[N12] SnZnO₃ (R32, no. 155), neutral interstitial hydrogen atom (Hᵢ), 40-atom cell, μ_i = μ_i(pure element) (remark: doubtful: it includes the strain energy of another functional's geometry): formation energy = 0.96 eV
[HSE06] Sn₂Zn₂LaMg₂, (11-20) film, about 9 Å thick, orientation given in the ordered crystal's axes, with lithium in place of the outermost magnesium: density of states within about 0.2 eV of the Fermi level = 0.221 states/eV per atom
[PBEsol] ZnIrSrO₅ (C2/c, no. 15), neutral antisite strontium on the zinc sublattice (Sr(Zn)), 32 atoms/cell (remark: doubtful: the cells may be in different spin or electronic states, so their differences needn't come from the stated change): density of states within about 0.4 eV of the Fermi level = 0.529 states/eV per atom, net spin moment of the cell = 0.089 μB, largest spin moment on one atom = 0.755 μB
[AM05] Ag₄Mg₂Ba (I4/mmm, no. 139), neutral barium vacancy (V(Ba)), 28-atom cell, μ_i = μ_i(pure element) (remark: doubtful: it includes the strain energy of another functional's geometry): formation energy = 3.34 eV